DFT results

gaseous CdMe2, name: dimethylcadmium by ωB97X-D3(BJ) -> Cd(center)–C(ligand) distance 2.112 Å, ∠C–Cd–C 180 degrees